Computed values

Formula  Symmetry  Case  Method  Remark  Result
O vacancy with 2 H atoms added near the interface between Al2O3 and GaN(0001)  -  1.1 Å into the amorphous Al2O3 from interface 1, the Ga face, (0001), of GaN against Al2O3  DFT (r2SCAN)  one site in one model; includes a wider rearrangement of the stack; a lower structure may be missing; not checked against measurements  binding energy (positive if bound) relative to 2 separate atoms of interstitial H 5.1 Å into the amorphous Al2O3 (Fermi level at mid-gap of GaN) -1.35 eV
perovskite BaTiO3 with 2 Na substituting for Ba and 1 O vacancy per 8 formula units  -  lowest arrangement found, stress-free, space group Pm, pseudocubic axes a ≤ b ≤ c  DFT (PBEsol)  the same calculation in PBEsol on the r2SCAN+rVV10 structure missed its lab check  optical dielectric constant ε_opt (E ∥ a) 6.12; high-frequency dielectric constant along b 5.55; ε∞ along c 5.53
gas-phase ligand exchange Ru(acac)2(CO)2 + SiH2I2 → Ru(acac)I(CO)2 + SiH2IOC(CH3)(CHC(CH3)(O))  -  acac: acetylacetonate  r2SCAN-D4//ωB97X-D3(BJ) (ωB97X-V for some structures)  not checked against measurements  ΔH‡ (298 K, singlet path, vs. separated reactants) 71.2 kJ mol⁻¹
otherwise H-covered Si(110)  -  those unreacted Si-H bonds that were held in place (9 per cell) around the step Si2H6(g) → SiH3* + SiH3* (at two bonded surface atoms (bare Si and bare Ge)), 1.3 nm² cell  finite-field PBEsol  not checked against measurements; the product may have lower forms; each bond is taken as a local mode  total IR absorption intensity of these bonds' stretches in the step's product state (E-field along the surface normal) 47 km/mol
amorphous Al2O3 film on amorphous SiO2  -  O atom (bonded to 2 Al at 1.71 to 1.76 Å with an angle of 128°; 3.6 Å from the defect's centre; 3.6 Å into the amorphous Al2O3 from the other interface) at an O vacancy (charge -2; 4.4 Å into the amorphous Al2O3 from the interface) in a stack  PBEsol ΔSCF on HSE06 geometries  atoms' shifts narrowly missed their lab check; one small model of the interface; includes a wider rearrangement of the stack  O 1s core-electron binding energy shift (ΔCEBE), zeroed at the interior average of the amorphous Al2O3 film without the defect -2.28 eV; initial-state part of ΔEB(O 1s) w.r.t. the mean EB of interior sites in amorphous Al2O3 with the defect absent -2.03 eV; final-state contribution to the O 1s core-level shift relative to the mean line inside defect-free amorphous Al2O3 -0.25 eV
amorphous In-Ga oxide (In:Ga = 1:1)  -  H atom (neighbours Ga at 1.67 Å (which has 3 O), Ga at 1.89 Å (4 O); nearest O at 2.52 and 2.54 Å) at an O vacancy holding one H (charge +1; as H on metal; the missing O was bonded to 3 Ga; nearest metals Ga at 1.7 Å, Ga at 2.0 Å, Ga at 2.3 Å, Ga at 3.3 Å and In at 3.5 Å)  LAK on r2SCAN geometries  such values missed their lab check, which had only other elements; a learned potential made the glass  ²H quadrupole coupling C_Q (eQV_zz/h) 0.074 MHz; asymmetry parameter η of the electric field gradient tensor 0.08
C1 Zr1  Fm-3m  boron trapped by the carbon vacancy, B next to 6 Zr, including the vacancy's formation, B taken from α-rhombohedral B, removed C referred to the pure element  RPBE on rescaled r2SCAN geometries  not checked against measurements  energy of solution ΔE_sol (ZPE not included) 1.07 eV
4H-SiC  P63mc  Y-on-Si substitution (Y_{Si}), 4H polytype, quasi-cubic (k) Si site, neutral, 1 unpaired electron, 1e20 defects/cm³  HSE06 (partly with r2SCAN force constants) + T-matrix and Boltzmann transport  the same calculation in r2SCAN missed its lab check; leaves out scattering by the defect's spin or reorientation; rough, as its electronic state depends on the k-points  average phonon-defect scattering rate at 2 THz 2.9 ns⁻¹; average phonon-defect scattering rate at 3 THz 340 ns⁻¹; average phonon-defect scattering rate at 4 THz 270 ns⁻¹; average phonon-defect scattering rate at 6 THz 82 ns⁻¹; average phonon-defect scattering rate at 8 THz 97 ns⁻¹; average phonon-defect scattering rate at 12 THz 100 ns⁻¹
wurtzite AlN  P63mc  Mg on Al's site next to Zn on Al's site, charge 0, spin 1, about Cs symmetry  r2SCAN on HSE06 geometries  -  sum of Al atomic spin populations 0.01 electrons; sum of Mg atomic spin populations 0.01 electrons; sum of N atomic spin populations 1.88 electrons; sum of Zn atomic spin populations 0.11 electrons
zinc blende Si0.5Ge0.5  -  vanadium at an interstitial site, an ordered alloy, charge +2, spin 3/2, about Td symmetry, nucleus: Si with 4 Ge at 2.39 to 2.40 Å, 4.62 Å from the atom with the most spin, mean of 12 alike  hybrid DFT (HSE06)  the isotropic part lacks core polarization  ²⁹Si a_iso 0.57 MHz; axial spin-dipolar term b of the ²⁹Si A-tensor (A∥ = a_iso + 2b) 0.16 MHz
HCO* dissociation into CH* and O* on Si-terminated Mo3Si(110) with 11.1 preadsorbed C atoms per nm²  -  1.35 nm² cell  rev-vdW-DF2  this method missed its lab check on clean surfaces' barriers; the layer has a lower arrangement that the search missed; the surface itself rearranges; counts from the reactant's rearranged layer; may include a further rebuilding of the surface  change in transition-state energy from the clean surface, with both energies relative to the gas -0.03 eV
pre-reactive complex for the protonolysis reaction SiHCl2OH + H2O → SiHCl(OH)2 + HCl in the gas phase  -  singlet  ωB97X-D3(BJ)  -  H-Cl bond distance (bond that forms during the reaction) 3.12 Å; Mayer bond order for the hydrogen–chlorine bond established in the course of the reaction 0.00
N on O's site near the interface of amorphous SiO2 on amorphous InGaZnO4  -  1.3 Å into the amorphous InGaZnO4 from interface 1, at a site bonded to 1 Ga + 2 In  hybrid DFT (HSE06)  one site in one model; this method missed its lab check  isotropic part of the 14N hyperfine tensor at the atom with the largest spin, charge state +4 19.1 MHz
aqueous oxidation of the Si-H bond of SiH2(CH3)-H (a cluster model of hydrogen-rich SiC or SiCO) by H2O2  -  3 further explicit waters, etchant at 1 mol/L, one-step oxidation  LC-ωPBE-D3(BJ)/SMD//B3LYP-D4  this method missed its lab check  ΔGRC relative to isolated reactants (T = 25 °C) 28.1 kJ mol⁻¹; Gibbs energy of activation Δ‡G at 25 °C referenced to the separated reactants (Si–O and H–O bond making, Si–H and O–O bond breaking) 162.2 kJ mol⁻¹; free energy of the product complex with respect to the isolated reactants at 25 °C -405.4 kJ mol⁻¹
the aqueous cleavage of the Si-N bond of SiF3-NHSiH3 (a cluster model of silicon nitride) by H3PO4  -  1 further explicit water, etchant at 1 mol/L, associative path  LC-ωPBE-D3(BJ)/SMD//B3LYP-D4  this method missed its lab check; the change with temperature is unreliable; ωB97M-V's Si-N barriers are far below those from measured etch rates  log10 of the Eyring rate constant per bond (s⁻¹) at 80 °C and 1 M etchant 4.9; log10 of the Eyring rate constant per bond (s⁻¹) at 160 °C and 1 M etchant 6.2
Co1 Ti1  Pm-3m  neutral Co vacancy (V_{Co}), removed Co referred to the pure element  DFT (r2SCAN)  not checked against measurements; run without spin, though r2SCAN and PBEsol would make the crystal ferromagnetic  formation energy 0.80 eV